Simulation summary

| compound | system | functional | remark | harmonic wavenumber [cm-1] | harmonic wavenumber with D in place of H [cm-1] |
|---|---|---|---|---|---|
| α-cristobalite SiO2(101) with 4.9 single silanols per nm² | band of the O-H stretch of hydrogen-bonded OH bonded to Si (one mode per cell) at the reacting site before the step O-MoCl4* + SiH4 → O-MoHCl3* + SiH3Cl (earlier: MoCl5 binds at O-H and loses Cl as HCl), 1.6 nm² cell | r²SCAN+rVV10 | such values missed their lab check in r2SCAN+rVV10 | 3635 | 2649 |